Computed values

LAK on r2SCAN geometries gives an In atom (bonded to 6 O; 3.72 Å from the defect) at an O vacancy holding one H (charge -1; as H on metal; the missing O was bonded to 4 In; nearest metals In at 1.7 Å, In at 2.2 Å, In at 2.3 Å, In at 2.6 Å and In at 3.7 Å) in amorphous indium gallium zinc oxide with an atomic ratio of In:Ga:Zn = 5:1:6 (remark: such values missed their lab check, which had only other elements; a learned potential made the glass; it may ionize in a larger cell; metals trap two of the electrons, and in HSE06 such forms are almost never as stable as charge +1; the sign means little, as η is near 1) a ¹¹⁵In quadrupolar coupling constant C_Q of -179 MHz. ωB97M-V/C-PCM//B3LYP-D4 gives the aqueous oxidation of the Si-H bond of Si(SiH3)(NH2)(OH)-H (a cluster model of silicon with nitrogen) by H2O2 (stepwise oxidation mechanism, 3 additional explicit waters, etchant concentration 1 mol/L) (remark: this method missed its lab check) a Gibbs free energy of the reactant complex relative to the separated reactants at 25 °C of 34.0 kJ mol⁻¹, an activation free energy ΔG‡ from the isolated reactants to TS1 at 25 °C (H transfer with formation of the Si-O bond) of 56.9 kJ mol⁻¹, a ΔG for forming the first intermediate, an adduct, from the separate reactants at 25 °C of 56.7 kJ mol⁻¹, a TS2 free energy vs. free reactants (3 H transfers, 25 °C) of 62.3 kJ mol⁻¹, a G(INT2, adduct) − G(separated reactants) at 25 °C of -15.6 kJ mol⁻¹ and a ΔG of the product complex vs. separated reactants (25 °C) of -431.7 kJ mol⁻¹. r2SCAN-D4//PBE0-D3(BJ) predicts that the gas-phase reaction SnCp2 + H2O → SnCp(OH) + CpH (remark: not checked against measurements; the barrier from the reactants' complex may be much higher) has a Δ‡H (one step, 298 K, from separated reactants) of 24.2 kJ mol⁻¹. ωB97X-D3(BJ) gives gaseous Al(O)Me⁺ (doublet, cation of: methyloxoaluminium) an Al–O separation of 1.711 Å, an Al–C separation of 1.902 Å and an angle C-Al-O of 180 deg. DFT (r2SCAN) gives an O atom (bonded to 1 In and 2 Ga; 2.93 Å from the defect) at an O vacancy holding two H (charge 0; as two H on metals; the missing O was bonded to 3 Zn; nearest metals Zn at 1.6 Å, Zn at 2.1 Å, Zn at 2.3 Å, Zn at 3.1 Å and In at 3.7 Å) in amorphous InGaZnO4 (cooled at 270 K/ps) (remark: not checked against measurements; a learned potential made the glass; with the core hole its sign may differ) an initial-state chemical shift of the O 1s binding energy from its mean in the defect-free film of -0.52 eV and an initial-state ΔBE(O 1s) vs. the same atom without the defect of -0.04 eV. RPBE-D3//r2SCAN+rVV10 gives HfCl4 on Si(111) terminated by one CH3 group per surface Si atom (adsorbed as the whole molecule, 0.87 per square nanometre) (remark: not checked against measurements) an E_slab+ads − E_slab − E_ads,free of -0.36 eV. r2SCAN+rVV10 gives wurtzite AlN alloyed with La at 33.3% of the cation sites (cell and ions relaxed to zero stress, single Al32La16N48 SQS cell) a longitudinal acoustic velocity along c (open circuit) of 7.12 km s⁻¹. scalar-relativistic r2SCAN predicts that a single gas-phase pair of neutral Al and Co atoms (zero of energy at infinitely separated atoms, lowest electronic state obtained) (remark: not checked against measurements; r2SCAN's free Co atom has a configuration that isn't the lowest in CCSD(T)) has a potential energy of interaction with the atoms 0.8 Å apart of 147.7 eV, a potential energy of interaction with the atoms 0.9 Å apart of 87.74 eV, a potential energy of interaction with the atoms 1 Å apart of 52.70 eV, a potential energy of interaction with the atoms 1.1 Å apart of 32.00 eV, a potential energy of interaction with the atoms 1.2 Å apart of 19.83 eV and a potential energy of interaction with the atoms 1.3 Å apart of 12.48 eV.